Computed values

At the a model fitted to full electron-phonon transport (PBEsol, on bands fitted to HSE06's, with spin-orbit coupling) level, tetragonal Li$_2$WS$_4$ (lithium tungsten sulfide) [I-42m] shows a maximum n-type power factor (direction-averaged, from a model fitted to full matrix elements) of 5.2 μW/(cm K²).

At the DFT (r2SCAN) level, hexagonal Zr$_6$IrSb$_2$ (zirconium iridium antimonide) [P-62m] shows a calculated E$_g$ of 0.0 eV.